First-principles data

compound	symmetry	functional	volume [Å³ per atom]
hexagonal Al3NiDy3Ge2	#189	r2SCAN+rVV10	19